First-principles data

solid Mo(C8H12Ge)(CO)3 (C8H12Ge has SMILES [CH2-][Ge]([CH3])([CH3])[c]1cc[cH-]c1), molecular crystal, space group P-1, Z = 4 in the primitive cell by rev-vdW-DF2 (remark: this method missed its lab check on differences between like compounds; this functional's sublimation energies depend on the pseudopotentials) -> magnitude of the static lattice energy (vibrations neglected) 100.6 kJ/mol, estimated sublimation enthalpy ΔH_sub at 298 K (static ΔE_sub − 2RT) 95.7 kJ/mol, E_coh (relative to isolated molecules at the in-crystal geometry) 103.2 kJ/mol, energy change on relaxing an isolated molecule from its crystal geometry -2.6 kJ/mol
sublimation Zn2(S2CNEt2)4(s) → Zn2(S2CNEt2)4(g), molecular crystal, space group P21/c, Z = 2 in the primitive cell by r2SCAN+rVV10//rev-vdW-DF2 (remark: the same calculation in rev-vdW-DF2 missed its lab check on differences between like compounds) -> magnitude of the static lattice energy (vibrations neglected) 259.1 kJ/mol, enthalpy change on sublimation at 298 K 254.9 kJ/mol
solid Zr(C9H18N2O)2 (C9H18N2O has SMILES CC1(C)C[N-]CCOCC[N-]C1), molecular crystal, space group P21/c, Z = 4 in the primitive cell by r2SCAN+rVV10//rev-vdW-DF2 (remark: the same calculation in rev-vdW-DF2 missed its lab check on differences between like compounds) -> magnitude of the static lattice energy (vibrations neglected) 152.8 kJ/mol, estimated sublimation enthalpy ΔH_sub at 298 K (static ΔE_sub − 2RT) 147.9 kJ/mol
solid In(C5H10NOS)(Et)2 (C5H10NOS has SMILES CCN(CC)C(=O)[S-]), molecules joined by long bonds, space group P21/c, 4 formula units per primitive cell by PBE0-D4//rev-vdW-DF2 (remark: the same calculation in rev-vdW-DF2 missed its lab check on differences between like compounds) -> magnitude of the static lattice energy (vibrations neglected) 116.3 kJ/mol, enthalpy change on sublimation at 298 K 111.9 kJ/mol, ΔE_disp (D4 part of the static sublimation energy) 116.8 kJ/mol
SbI3(cr), molecular crystal, space group R-3, Z = 2 in the primitive cell by PBE0-D4//rev-vdW-DF2 (remark: the same calculation in rev-vdW-DF2 missed its lab check on differences between like compounds; the crystal's bond lengths may be wrong, to judge by measurements; the molecule's bonding changes as it leaves the crystal) -> magnitude of the static lattice energy (vibrations neglected) 120.3 kJ/mol, enthalpy change on sublimation at 298 K 115.5 kJ/mol, ΔE_disp (D4 part of the static sublimation energy) 105.5 kJ/mol
sublimation 1/2 Al2(C6H14NO)2(Me)4(s) → AlC8H20NO(g) (C6H14NO has SMILES CNCC(C)(C)C[O-]), molecular crystal, space group P21/c, Z = 2 in the primitive cell by r2SCAN+rVV10//rev-vdW-DF2 (remark: the same calculation in rev-vdW-DF2 missed its lab check on differences between like compounds) -> magnitude of the static lattice energy (vibrations neglected) 140.9 kJ/mol, estimated sublimation enthalpy ΔH_sub at 298 K (static ΔE_sub − 2RT) 135.9 kJ/mol
solid Ta(C7H7)(C5H4Me) (C7H7 has SMILES C1=CC=C[CH-]C=C1), molecular crystal, space group P21/c, 4 formula units per primitive cell by r2SCAN+rVV10//rev-vdW-DF2 (remark: the same calculation in rev-vdW-DF2 missed its lab check on differences between like compounds) -> magnitude of the static lattice energy (vibrations neglected) 111.2 kJ/mol, estimated sublimation enthalpy ΔH_sub at 298 K (static ΔE_sub − 2RT) 106.2 kJ/mol
solid Ti(C14H25N2)2(NMe2)2 (C14H25N2 has SMILES CC(=NC1CCCCC1)[N-]C1CCCCC1), P21 molecular crystal, primitive cell of 2 formula units by r2SCAN-D4//rev-vdW-DF2 (remark: the same calculation in rev-vdW-DF2 missed its lab check on differences between like compounds) -> magnitude of the static lattice energy (vibrations neglected) 146.0 kJ/mol, estimated sublimation enthalpy ΔH_sub at 298 K (static ΔE_sub − 2RT) 141.0 kJ/mol, ΔE_disp (D4 part of the static sublimation energy) 110.4 kJ/mol
solid Ba(C13H25N2)2 (C13H25N2 has SMILES CC(=CC(C)=NC(C)(C)C)[N-]C(C)(C)C), molecular crystal, space group P21/c, Z = 4 in the primitive cell by PBE0-D4//rev-vdW-DF2 (remark: the same calculation in rev-vdW-DF2 missed its lab check on differences between like compounds) -> magnitude of the static lattice energy (vibrations neglected) 126.8 kJ/mol, estimated sublimation enthalpy ΔH_sub at 298 K (static ΔE_sub − 2RT) 121.8 kJ/mol, ΔE_disp (D4 part of the static sublimation energy) 156.5 kJ/mol
solid Mo(C4H6F3O)4O (C4H6F3O has SMILES CC(C)([O-])C(F)(F)F), molecular crystal, space group P-1, hypothetical packing copied from the W analogue by r2SCAN-D4//rev-vdW-DF2 (remark: the same calculation in rev-vdW-DF2 missed its lab check on differences between like compounds) -> magnitude of the static lattice energy (vibrations neglected) 113.0 kJ/mol, enthalpy change on sublimation at 298 K 108.7 kJ/mol, ΔE_disp (D4 part of the static sublimation energy) 73.5 kJ/mol
solid-to-gas transition of Ta2I10, molecular solid of P-1 symmetry, primitive cell containing 1 formula unit, packing assumed from the corresponding niobium compound by PBE0-D4//rev-vdW-DF2 (remark: the same calculation in rev-vdW-DF2 missed its lab check on differences between like compounds) -> magnitude of the static lattice energy (vibrations neglected) 218.9 kJ/mol, enthalpy change on sublimation at 298 K 213.9 kJ/mol, ΔE_disp (D4 part of the static sublimation energy) 231.0 kJ/mol
Ga(CH5N)H3 (solid, SMILES for CH5N: CN), molecular crystal, space group C2/c, Z = 4 in the primitive cell by r2SCAN-D4//rev-vdW-DF2 (remark: the same calculation in rev-vdW-DF2 missed its lab check on differences between like compounds) -> magnitude of the static lattice energy (vibrations neglected) 79.5 kJ/mol, enthalpy change on sublimation at 298 K 74.3 kJ/mol, ΔE_disp (D4 part of the static sublimation energy) 23.6 kJ/mol
solid Ta(dmamp)2(NtBu)Cl, molecular crystal, space group P21/c, Z = 4 in the primitive cell by r2SCAN+rVV10//rev-vdW-DF2 (remark: the same calculation in rev-vdW-DF2 missed its lab check on differences between like compounds) -> magnitude of the static lattice energy (vibrations neglected) 129.1 kJ/mol, estimated sublimation enthalpy ΔH_sub at 298 K (static ΔE_sub − 2RT) 124.2 kJ/mol
solid Zr(C7H7)(C5H5) (C7H7 has SMILES C1=CC=C[CH-]C=C1), molecular solid, orthorhombic Pnma, 4 formula units per unit cell by PBE0-D4//rev-vdW-DF2 (remark: the same calculation in rev-vdW-DF2 missed its lab check on differences between like compounds) -> magnitude of the static lattice energy (vibrations neglected) 91.6 kJ/mol, enthalpy change on sublimation at 298 K 85.6 kJ/mol, ΔE_disp (D4 part of the static sublimation energy) 89.6 kJ/mol
crystal-to-vapor transition 1/2 Mo2O2Cl8 → MoCl4O, molecular solid, P-1, 1 f.u. per primitive cell by PBE0-D4//rev-vdW-DF2 (remark: the same calculation in rev-vdW-DF2 missed its lab check on differences between like compounds) -> magnitude of the static lattice energy (vibrations neglected) 71.1 kJ/mol, enthalpy change on sublimation at 298 K 66.2 kJ/mol
solid Ru(C5H4Me)(CO)2I, molecular crystal, space group P-1, Z = 2 in the primitive cell by PBE0-D4//rev-vdW-DF2 (remark: the same calculation in rev-vdW-DF2 missed its lab check on differences between like compounds) -> magnitude of the static lattice energy (vibrations neglected) 100.1 kJ/mol, enthalpy change on sublimation at 298 K 95.3 kJ/mol, ΔE_disp (D4 part of the static sublimation energy) 88.8 kJ/mol
sublimation 1/2 Ga2(tBu)4(C2H4N)2(s) → GaC10H22N(g) (C2H4N has SMILES [CH-]=NC), molecular crystal, space group P21/c, Z = 2 in the primitive cell by r2SCAN-D4//rev-vdW-DF2 (remark: the same calculation in rev-vdW-DF2 missed its lab check on differences between like compounds) -> magnitude of the static lattice energy (vibrations neglected) 185.2 kJ/mol, estimated sublimation enthalpy ΔH_sub at 298 K (static ΔE_sub − 2RT) 180.2 kJ/mol
solid Zn(tmeda)ICl, molecular crystal, space group C2/c, Z = 4 in the primitive cell by rev-vdW-DF2 (remark: this method missed its lab check on differences between like compounds; this functional's sublimation energies depend on the pseudopotentials) -> magnitude of the static lattice energy (vibrations neglected) 132.1 kJ/mol, estimated sublimation enthalpy ΔH_sub at 298 K (static ΔE_sub − 2RT) 127.2 kJ/mol, E_coh (relative to isolated molecules at the in-crystal geometry) 141.1 kJ/mol, energy change on relaxing an isolated molecule from its crystal geometry -9.0 kJ/mol
solid-to-gas transition of Rh4F20, molecular crystal, space group P21/c, Z = 2 in the primitive cell by PBE0-D4//rev-vdW-DF2 (remark: the same calculation in rev-vdW-DF2 missed its lab check on differences between like compounds; a free molecule has an imaginary mode; a free molecule's electronic state is unsure) -> magnitude of the static lattice energy (vibrations neglected) 105.7 kJ/mol, enthalpy change on sublimation at 298 K 101.2 kJ/mol, ΔE_disp (D4 part of the static sublimation energy) 133.3 kJ/mol
solid Hf(C6H6NO)2(NMe2)2 (C6H6NO has SMILES Cc1cccc([O-])n1), molecular crystal, P-1 symmetry, primitive-cell Z = 2, hypothetical structure with the Ti analogue as template by r2SCAN+rVV10//rev-vdW-DF2 (remark: the same calculation in rev-vdW-DF2 missed its lab check on differences between like compounds) -> magnitude of the static lattice energy (vibrations neglected) 140.0 kJ/mol, estimated sublimation enthalpy ΔH_sub at 298 K (static ΔE_sub − 2RT) 135.1 kJ/mol
crystal-to-vapor transition 1/2 W2Cl10 → WCl5, molecular solid of P-1 symmetry, primitive cell containing 1 formula unit, packing assumed from the corresponding molybdenum compound by r2SCAN-D4//rev-vdW-DF2 (remark: the same calculation in rev-vdW-DF2 missed its lab check on differences between like compounds; the crystal's electronic state is unsure) -> magnitude of the static lattice energy (vibrations neglected) 92.7 kJ/mol, enthalpy change on sublimation at 298 K 87.8 kJ/mol
sublimation Al(C7H18N2)H3(s) → Al(C7H18N2)H3(g) (C7H18N2 has SMILES CN(C)CCCN(C)C), chain structure, space group Pbca, 8 formula units per primitive cell by rev-vdW-DF2 (remark: this method missed its lab check on differences between like compounds; this functional's sublimation energies depend on the pseudopotentials) -> magnitude of the static lattice energy (vibrations neglected) 126.1 kJ/mol, estimated sublimation enthalpy ΔH_sub at 298 K (static ΔE_sub − 2RT) 121.2 kJ/mol
solid Al2(NEt2)2(tBu)Cl3, molecular crystal, P21/c symmetry, primitive-cell Z = 4, hypothetical structure with the Ga analogue as template by r2SCAN+rVV10//rev-vdW-DF2 (remark: the same calculation in rev-vdW-DF2 missed its lab check on differences between like compounds) -> magnitude of the static lattice energy (vibrations neglected) 128.3 kJ/mol, estimated sublimation enthalpy ΔH_sub at 298 K (static ΔE_sub − 2RT) 123.4 kJ/mol
sublimation 1/2 Al2(C8H15N2)2(Et)4(s) → AlC12H25N2(g) (C8H15N2 has SMILES CCC(C)N=C1CCC[N-]1), molecular crystal, space group P21/c, Z = 2 in the primitive cell by r2SCAN+rVV10//rev-vdW-DF2 (remark: the same calculation in rev-vdW-DF2 missed its lab check on differences between like compounds) -> magnitude of the static lattice energy (vibrations neglected) 146.2 kJ/mol, estimated sublimation enthalpy ΔH_sub at 298 K (static ΔE_sub − 2RT) 141.2 kJ/mol